First-principles data

r2SCAN+rVV10 run on bare Ge(100), with buckled dimers (p(2×2)), reaction WF5* → WF4* + F* (further dissociation; following WF6 → WF5* + F*; the grafted W is bonded to one Ge of the surface), 1.28 nm² cell finished: formed F-Ge bond length in the final state (FS) = 1.76 Å